First-principles data

crystal & case & method & largest P-Rh-P angle [degrees] \\
\hline
gaseous RhH(PF3)3⁺ & doublet, cation of: hydridotris(trifluorophosphine)rhodium & ωB97X-D3(BJ) & 160 \\